First-principles data

compound	space group	method	lowest optical phonon at the zone centre (negative if imaginary) [cm⁻¹]
Hf2W3Pt	R-3m	hybrid DFT (HSE06)	86.76